We ran PBEsol on a (101) film of SmVO4 (about 9 Å thick) and found that its density of states within about 0.2 eV of the Fermi energy is 1.151 states/eV per atom, its DOS spin polarization near E<sub>F</sub> is 100 % and its largest on-site spin moment is 4.929 Bohr magnetons.
We ran HLE17 on an orthorhombic Pb<sub>2</sub>U(100) slab (Cmmm, no. 65) (film thickness 9.0 Å) (remark: doubtful) and found that its computed E<sub>g</sub> is 0.00 eV.